DFT results

- (100) Fe4U3Ge4 surface in Immm, Fe4U3Ge4 termination above Fe4U3Ge4: DFT (r2SCAN) outer atoms move out from slab middle (Ge) 0.10 Å, outer atoms move out from slab middle (Fe) -0.18 Å, outer atoms move out from slab middle (U) -0.05 Å
- Sr6YGa(BO3)6 in R-3, (3-2-12) surface, ending in O over O and 2 O: DFT (r2SCAN) outer atoms move out from slab middle (O) -1.52 Å
- (011) InMgYTe3 surface in Cmcm, Mg termination above Te: r2SCAN+rVV10 outer atoms move out from slab middle (Mg) -0.10 Å
- C10H12Br4N2Pb in C2/m, (010) surface, ending in half a plane of Br over 4 H: r2SCAN+rVV10 outer atoms move out from slab middle (Br) -0.29 Å
- PtGaTaO6 in P42nm, (100) surface, ending in 3 O over PtGaTa: DFT (r2SCAN) outer atoms move out from slab middle (O) 0.10 Å
- (11-1) monoclinic potassium gadolinium tungstate surface, O termination above K: DFT (r2SCAN) outer atoms move out from slab middle (O) 0.03 Å
- (20-1) Rh2CoSe4 surface in C2/m, Se termination above Rh, Se and Co: DFT (r2SCAN) outer atoms move out from slab middle (Se) -0.04 Å
- BaLaPd4Sn2 in P-6m2, (0001) surface, ending in half a plane of Ba over Pd: DFT (r2SCAN) outer atoms move out from slab middle (Ba) -0.47 Å
- (10-10) FeMnLa3S7 surface in P63, half a plane of Mn termination above S: DFT (r2SCAN) outer atoms move out from slab middle (Mn) -0.43 Å
- (111) CsCl-type ruthenium monosilicide surface, half a plane of Ru termination above Si: DFT (r2SCAN) outer atoms move out from slab middle (Ru) -0.27 Å
- (001) C9H11Cu2N15 surface in P-1, HN termination above N: r2SCAN+rVV10 outer atoms move out from slab middle (H) -0.07 Å, outer atoms move out from slab middle (N) -0.28 Å
- (100) SnAg2TeS2 surface in Cmc21, Ag termination above S: r2SCAN+rVV10 outer atoms move out from slab middle (Ag) -0.48 Å
- (001) scheelite-type yttrium orthovanadate surface in I41/a, 2 O termination above YV: DFT (r2SCAN) outer atoms move out from slab middle (O) -0.02 Å
- SnTe in Pm-3m, (111) surface, ending in half a plane of Sn over Te: r2SCAN+rVV10 outer atoms move out from slab middle (Sn) -0.19 Å
- CaAl4 in I4/mmm, (101) surface, ending in half a plane of Ca over Al: DFT (r2SCAN) outer atoms move out from slab middle (Ca) -0.44 Å
- (114) D023-Ga3Zr surface, Ga3Zr termination above Ga3Zr: DFT (r2SCAN) outer atoms move out from slab middle (Zr) -0.09 Å
- (001) FeB-type zirconium monogermanide surface, Zr termination above Ge: DFT (r2SCAN) outer atoms move out from slab middle (Zr) -0.19 Å
- (110) C6H5Br3Se surface in C2/c, H termination above H2Br2: r2SCAN+rVV10 outer atoms move out from slab middle (H) -0.16 Å
- TiCoPtZn in F-43m, (100) surface, ending in half a plane of CoPt over TiZn: DFT (r2SCAN) outer atoms move out from slab middle (Co) -0.24 Å, outer atoms move out from slab middle (Pt) -0.20 Å
- (0001) C14 Laves phase Os2Er surface, half a plane of Os termination above Er: DFT (r2SCAN) outer atoms move out from slab middle (Os) -0.38 Å
- (001) Fe2Ba3O6 surface in I4/mmm, O termination above Ba: r2SCAN+U outer atoms move out from slab middle (O) -0.02 Å
- Sc3As2 in Pnma, (101) surface, ending in Sc over Sc and ScAs2: DFT (r2SCAN) outer atoms move out from slab middle (Sc) -0.14 Å
- (11-20) TaEuBa2O6 surface in R-3, half a plane of O termination above O: DFT (r2SCAN) outer atoms move out from slab middle (O) -0.42 Å
- (0001) Re2Nd surface in P63/mmc, half a plane of Re termination above Nd: DFT (r2SCAN) outer atoms move out from slab middle (Re) -0.47 Å